palmierite-type Ba3V2O8, tellurium-for-vanadium substitution (Te_{V}), doped with 12.5% tellurium | r²SCAN+D3(BJ) | net spin moment of the cell 1 μB | largest spin moment on one atom 0.211 μB
Li3IrO4 (#2), neutral lithium-site vacancy (V_{Li}) (site 2 of 2), 32-atom supercell | HSE06 (remark: doubtful) | net spin moment of the cell 1 μB
Mn2CoGe (#216), silicon-for-germanium substitution (Si_{Ge}), substitution level 1/8 | r2SCAN (remark: doubtful: a reported test of magnetic order or of stability may not show what is said of it) | net spin moment of the cell 70.99 μB | largest spin moment on one atom 3.773 μB
Mg2RuH6 (#225), neutral hydrogen-site vacancy (V_{H}), 72-atom supercell | r2SCAN | net spin moment of the cell 1 μB | largest spin moment on one atom 0.276 μB
Sr2PbSnO6 (#14), neutral tin-site vacancy (V_{Sn}), 40-atom supercell | PBEsol | net spin moment of the cell 4 μB | largest spin moment on one atom 0.469 μB
La2Sn2O7 (#227), tantalum-for-lanthanum substitution (Ta_{La}), substitution level 1/8 | rev-vdW-DF2 (remark: doubtful: the moment doesn't fit the electron count, so bands are partly filled on this k-mesh) | net spin moment of the cell 1.75 μB | largest spin moment on one atom 0.677 μB
ScCuZrSe4 (#74), titanium-for-scandium substitution (Ti_{Sc}), substitution level 1/4 | WC (remark: doubtful) | net spin moment of the cell 0.453 μB | largest spin moment on one atom 0.261 μB
YScO4 (#8), dysprosium-for-yttrium substitution (Dy_{Y}), substitution level 1/4 | PBEsol | net spin moment of the cell 5 μB | largest spin moment on one atom 4.828 μB
open-framework Si (Si24), substitutional selenium (Se_{Si}) (site 1 of 3), substitution level 1/36 | SOGGA (remark: doubtful) | net spin moment of the cell 0.464 μB | largest spin moment on one atom 0.033 μB
CaGe2O5 (#55), indium-for-germanium substitution (In_{Ge}) (6-fold site), substitution level 1/8 | PBEsol+D3(BJ) | net spin moment of the cell 1 μB | largest spin moment on one atom 0.131 μB
SiO2 (#1), nitrogen-for-oxygen substitution (N_{O}) (site 7 of 8), substitution level 1/16 | optB88-vdW | net spin moment of the cell 1 μB | largest spin moment on one atom 0.819 μB
monoclinic Ga2O3, nickel-for-gallium substitution (Ni_{Ga}) (6-fold site), doped with 25% nickel | HSE06 | net spin moment of the cell 1 μB | largest spin moment on one atom 0.858 μB
SrBi2ZrO6 (#146), germanium-for-bismuth substitution (Ge_{Bi}) (site 2 of 2), substitution level 1/8 | N12 | net spin moment of the cell 1 μB | largest spin moment on one atom 0.277 μB
SrSnO3 (#20), nitrogen-for-oxygen substitution (N_{O}) (site 1 of 4), substitution level 1/24 | PBEsol | net spin moment of the cell 1 μB | largest spin moment on one atom 0.583 μB
Li3VOF5 (#1), neutral lithium-site vacancy (v_{Li}) (site 2 of 3), 30-atom supercell | MS-B86bl | net spin moment of the cell 2 μB | largest spin moment on one atom 0.756 μB
Ag2MnF5 (#15), mercury-for-silver substitution (Hg_{Ag}), substitution level 1/8 | PBEsol (remark: doubtful: it relaxed to a cell whose proportions differ from the given one's by over 8%) | net spin moment of the cell 1 μB | largest spin moment on one atom 3.289 μB
Ga5Al3P8 (Pm), Sn substituting for P (site 1 of 8), 1 in 16 | r2SCAN (remark: doubtful: the moment doesn't fit the electron count, so bands are partly filled on this k-mesh) | net spin moment of the cell 0.556 μB | largest spin moment on one atom 0.103 μB
Cd4Zn2Se5Te (Cm), neutral Zn vacancy (next to 2 Se and 2 Te), 36-atom cell | MS0 (remark: doubtful: the moment doesn't fit the electron count, so bands are partly filled on this k-mesh) | net spin moment of the cell 0.927 μB | largest spin moment on one atom 0.153 μB
GeS2 (#122), sodium-for-germanium substitution (Na_{Ge}), substitution level 1/10 | r2SCAN | net spin moment of the cell 0.999 μB | largest spin moment on one atom 0.331 μB
RaCuB2O5 (#5), aluminum-for-copper substitution (Al_{Cu}), doped with 20% aluminum | HSE06 | net spin moment of the cell 3 μB | largest spin moment on one atom 0.753 μB
CdZn6Se3Te4 (#8), bismuth-for-tellurium substitution (Bi_{Te}) (site 2 of 4), substitution level 1/12 | PBEsol (remark: doubtful: the moment doesn't fit the electron count, so bands are partly filled on this k-mesh) | net spin moment of the cell 0.572 μB | largest spin moment on one atom 0.105 μB
WMoS2Te2 (R3m), Bi substituting for S (next to 3 Mo), 1 in 8 | HSE06 (remark: doubtful) | net spin moment of the cell 0.500 μB | largest spin moment on one atom 0.099 μB
GeSi5 (#187), arsenic-for-silicon substitution (As_{Si}) (site 2 of 5), substitution level 1/40 | r²SCAN+rVV10 (remark: doubtful) | net spin moment of the cell 0.000 μB | largest spin moment on one atom 0.000 μB
MgP2 (#64), lead-for-phosphorus substitution (Pb_{P}) (3-fold site), substitution level 1/48 | r²SCAN+rVV10 | net spin moment of the cell 1 μB | largest spin moment on one atom 0.151 μB
SrMnTeO6 (#149), neutral interstitial krypton (Kr_{i}), 27-atom supercell | r2SCAN | net spin moment of the cell 9 μB | largest spin moment on one atom 2.681 μB
LiMnSb (#129), neutral antimony-on-manganese antisite defect (Sb_{Mn}), 24-atom supercell | PBEsol | net spin moment of the cell 4 μB | largest spin moment on one atom 3.784 μB
zircon-type ScVO4 (#141), calcium-for-vanadium substitution (Ca_{V}), substitution level 1/8 | TASK | net spin moment of the cell 3 μB | largest spin moment on one atom 0.765 μB
Sr4SSe3 (P2/c), Sb substituting for Se (site 3 of 3), 1 in 12 | GAM | net spin moment of the cell 1 μB | largest spin moment on one atom 0.265 μB
1T-SnS2, manganese-for-tin substitution (Mn_{Sn}), substitution level 1/9 | OFR2 | net spin moment of the cell 3 μB | largest spin moment on one atom 3.004 μB
Sc6InAlN8 (#111), neutral scandium-site vacancy (V_{Sc}) (site 2 of 3), 32-atom supercell | PBEsol (remark: doubtful: two programs disagree under PBEsol) | net spin moment of the cell 0.111 μB
SrMg2Ti2O7 (#44), neutral oxygen-site vacancy (V_{O}) (next to 1 Mg and 2 Ti), 24-atom supercell | r²SCAN+D3(BJ) (remark: doubtful: the moment doesn't fit the electron count, so bands are partly filled on this k-mesh) | net spin moment of the cell 1.875 μB | largest spin moment on one atom 0.310 μB
Y3Sc2InN6 (#10), carbon-for-nitrogen substitution (C_{N}) (next to 2 Sc and 4 Y), substitution level 1/12 | TASK (remark: doubtful) | net spin moment of the cell 0.918 μB | largest spin moment on one atom 0.304 μB